Simulation summary

[PBE0-D3(BJ)//ωB97X-D3(BJ)] the gas-phase dissociation IF4 → IF3 + F (remark: not checked against measurements): BDE at 0 K = 1.94 eV
[PBE0-D3(BJ)//ωB97X-D3(BJ)] gas-phase dissociation Si(O)MeCl → Si(O)Me + Cl (remark: not checked against measurements): BDE at 0 K = 4.51 eV
[CCSD(T)//ωB97X-D3(BJ)] reaction HfO(OH)2(g) → Hf(OH)2(g) + O(g) (remark: not checked against measurements): BDE at 0 K = 6.80 eV
[ωB97M-V//ωB97X-D3(BJ)] the gas-phase dissociation IrOBr4 → IrBr4 + O (remark: not checked against measurements; a ground state's spin is unsure): BDE at 0 K = 2.88 eV
[PBE0-D3(BJ)//ωB97X-D3(BJ)] gas-phase dissociation WF5(NEtMe) → WF4(NEtMe) + F (remark: not checked against measurements): BDE at 0 K = 4.40 eV
[r2SCAN-D4//ωB97X-D3(BJ)] reaction BH3(OH2)(g) → BH2(OH2)(g) + H(g) (remark: not checked against measurements): BDE at 0 K = 4.16 eV
[PBE0-D3(BJ)//ωB97X-D3(BJ)] gas-phase dissociation SiMe2(OMe)2 → SiMe(OMe)2 + CH3 (remark: not checked against measurements): BDE at 0 K = 3.91 eV
[ωB97M-V//ωB97X-D3(BJ)] gas-phase dissociation Co(allyl)(CO)2 → Co(allyl)(CO) + CO (remark: not checked against measurements; the double hybrid and the other functionals disagree): BDE at 0 K = 1.33 eV
[r2SCAN-D4//ωB97X-D3(BJ)] reaction SnFBr(g) → SnF(g) + Br(g) (remark: not checked against measurements): BDE at 0 K = 3.57 eV
[B2GP-PLYP-D3(BJ)//ωB97X-D3(BJ)] SbH → Sb + H (gas phase) (remark: not checked against measurements): BDE at 0 K = 2.41 eV
[ωB97M-V//ωB97X-D3(BJ)] the gas-phase dissociation GeH2(NHMe2) → GeH2 + HNMe2 (remark: not checked against measurements): BDE at 0 K = 1.16 eV
[PBE0-D3(BJ)//ωB97X-D3(BJ)] reaction SiFClI2(g) → SiFClI(g) + I(g) (remark: not checked against measurements): BDE at 0 K = 3.05 eV
[B2GP-PLYP-D3(BJ)//ωB97X-D3(BJ)] gas-phase dissociation HfCp2Cl2 → HfCpCl2 + Cp (remark: not checked against measurements): BDE at 0 K = 4.18 eV
[PBE0-D3(BJ)//ωB97X-D3(BJ)] gas-phase dissociation Rh(Me-amd)(CO)2 → Rh(Me-amd)(CO) + CO, Me-amd: N,N'-dimethylacetamidinato (remark: not checked against measurements): BDE at 0 K = 2.30 eV
[B2GP-PLYP-D3(BJ)//ωB97X-D3(BJ)] the gas-phase dissociation Ta(NtBu)(NEtMe) → Ta(NtBu) + NEtMe (remark: not checked against measurements): BDE at 0 K = 3.86 eV
[B2GP-PLYP-D3(BJ)//ωB97X-D3(BJ)] reaction ZrO(OH)(g) → Zr(OH)(g) + O(g) (remark: not checked against measurements; spin-contaminated): BDE at 0 K = 7.85 eV